Computed values

ferroelectric orthorhombic hafnium(IV) oxide, Pd at the Hf position (PdHf) by DD-RSH-CAM → FWHM at 300 K of the luminescence from electron capture by a centre of charge -1 0.85 eV
ZrO2 (Pca21), interstitial K by DD-RSH-CAM (remark: a lower state may be missing; the carriers may be the host's own; this method missed its lab check on levels) → emission linewidth at 300 K for hole capture by the 0 charge state 0.71 eV
alpha-beryllium monoxide, vanadium at the Be position by HSE06 hybrid DFT (remark: this method missed its lab check on levels) → emission linewidth at 300 K for hole capture by the 0 charge state 0.85 eV
zinc-blende Ge0.5Si0.5 (#216), Ni at the Si position (NiSi) by DD-RSH-CAM (remark: this method missed its lab check on levels) → FWHM at 300 K of the luminescence from electron capture by a centre of charge 0 0.26 eV
zinc-blende ZnSe (#216), Ru interstitial (Ru_i) by HSE06 hybrid DFT (remark: a lower state may be missing; this method missed its lab check on levels) → FWHM at 300 K of the luminescence from electron capture by a centre of charge +2 0.37 eV
ordered Ga0.125Al0.875N (#8), Mo interstitial (Mo_i), an ordered alloy by DD-RSH-CAM (remark: a lower state may be missing; this method missed its lab check on levels) → emission linewidth at 300 K for hole capture by the +1 charge state 0.58 eV
α-quartz GeO2 (P3121), Fe on Ge's site by DD-RSH-CAM (remark: this method missed its lab check on levels) → FWHM at 300 K of the luminescence from electron capture by a centre of charge 0 0.80 eV
ordered Hf0.5Zr0.5O2 (#65), Br at the O position (BrO), on the 4g site with 1 Hf + 2 Zr neighbours at a mean 2.10 Å by DD-RSH-CAM (remark: a lower state may be missing; a charge may not be stable; this method missed its lab check on levels) → emission linewidth at 300 K for hole capture by the 0 charge state 0.63 eV
ordered In0.125Al0.875N (#8), Ag interstitial (Ag_i), an ordered alloy by HSE06 hybrid DFT (remark: a lower state may be missing; a charge may not be stable; this method missed its lab check on levels) → FWHM at 300 K of the luminescence from electron capture by a centre of charge +2 0.49 eV
cubic Y2O3 (Ia-3), Ir on Y's site, on the 8a site with 6 O neighbours at a mean 2.28 Å by HSE06 hybrid DFT → FWHM at 300 K of the luminescence from electron capture by a centre of charge +1 0.66 eV
ZnInGaO4 (R3m), Ag on In's site by HSE06 hybrid DFT → emission linewidth at 300 K for hole capture by the -1 charge state 0.56 eV
beta-carborundum, Au at the Si position (AuSi) by HSE06 hybrid DFT → emission linewidth at 300 K for hole capture by the -1 charge state 0.35 eV
ZnTe (F-43m), Re on Zn's site by DD-RSH-CAM (remark: a charge may not be stable) → emission linewidth at 300 K for hole capture by the -1 charge state 0.23 eV
wurtzite gallium mononitride, Si at the N position (SiN) by DD-RSH-CAM (remark: this method missed its lab check on levels) → emission linewidth at 300 K for hole capture by the -1 charge state 0.46 eV
anatase TiO2 (I41/amd), Rh on Ti's site by HSE06 hybrid DFT → emission linewidth at 300 K for hole capture by the -1 charge state 0.63 eV
ordered Sc0.125Al0.875N (#8), Zr at the Al position (ZrAl), an ordered alloy, on the 2a site with 4 N neighbours at a mean 1.91 Å by HSE06 hybrid DFT (remark: this method missed its lab check on levels) → emission linewidth at 300 K for hole capture by the 0 charge state 0.62 eV
hexagonal boron nitride, Au at the B position (AuB) by HSE06 hybrid DFT → emission linewidth at 300 K for hole capture by the -1 charge state 0.51 eV
cubic indium monophosphide (#216), Nb at the In position (NbIn) by DD-RSH-CAM → FWHM at 300 K of the luminescence from electron capture by a centre of charge +1 0.22 eV
ordered InAs0.25P0.75 (#215), B at the P position (BP), an ordered alloy by HSE06 hybrid DFT → FWHM at 300 K of the luminescence from electron capture by a centre of charge -1 0.28 eV
Al3YN4 (#8), Zn at the Y position (ZnY), an ordered alloy by DD-RSH-CAM (remark: this method missed its lab check on levels) → FWHM at 300 K of the luminescence from electron capture by a centre of charge 0 0.59 eV
cassiterite (SnO$_{2}$), Er atom occupying a Sn lattice site by HSE06 hybrid DFT (remark: a lower state may be missing; not checked against measurements) → FWHM at 300 K of the luminescence from electron capture by a centre of charge 0 0.66 eV
zinc-blende aluminium arsenide (#216), Sb at the Al position (SbAl) by HSE06 hybrid DFT → FWHM at 300 K of the luminescence from electron capture by a centre of charge +2 0.29 eV
cubic boron arsenide (F-43m), Cu replacing B by DD-RSH-CAM (remark: this method missed its lab check on levels) → FWHM at 300 K of the luminescence from electron capture by a centre of charge 0 0.25 eV
ordered In0.75Al0.25As (#215), Sn at the As position (SnAs), an ordered alloy by DD-RSH-CAM (remark: this method missed its lab check on levels) → FWHM at 300 K of the luminescence from electron capture by a centre of charge 0 0.24 eV
zinc-blende GaSb (F-43m), interstitial P by DD-RSH-CAM (remark: an unsure finite-size correction; not converged with the cell's size; a lower state may be missing; a charge may not be stable; this method missed its lab check on levels) → FWHM at 300 K of the luminescence from electron capture by a centre of charge 0 0.24 eV
β-trisilicon tetranitride (#176), Cr at the Si position (CrSi) by DD-RSH-CAM (remark: this method missed its lab check on levels) → FWHM at 300 K of the luminescence from electron capture by a centre of charge 0 0.81 eV
B-diniobium pentoxide (#15), Sn at the Nb position (SnNb) by HSE06 hybrid DFT (remark: not checked against measurements) → FWHM at 300 K of the luminescence from electron capture by a centre of charge 0 0.76 eV
w-aluminium nitride, Mn at the Al position (MnAl) by DD-RSH-CAM (remark: this method missed its lab check on levels) → FWHM at 300 K of the luminescence from electron capture by a centre of charge 0 0.69 eV
CuAu-ordered GaAlAs2 (P-4m2), Mo on Al's site, an ordered alloy by DD-RSH-CAM → emission linewidth at 300 K for hole capture by the 0 charge state 0.28 eV
magnesium monoxide (MgO) (#225), Al interstitial (Al_i) by HSE06 hybrid DFT (remark: a lower state may be missing; a charge may not be stable; this method missed its lab check on levels) → emission linewidth at 300 K for hole capture by the +2 charge state 0.97 eV
ferroelectric lithium metatantalate, Ti interstitial (Ti_i) by HSE06 hybrid DFT (remark: a lower state may be missing; the guest may have taken a host atom's site; this method missed its lab check on levels) → emission linewidth at 300 K for hole capture by the +3 charge state 0.74 eV
diamond-cubic germanium (#227), substitutional Pd dopant (PdGe) by DD-RSH-CAM (remark: an unsure finite-size correction; this method missed its lab check on levels) → emission linewidth at 300 K for hole capture by the -1 charge state 0.22 eV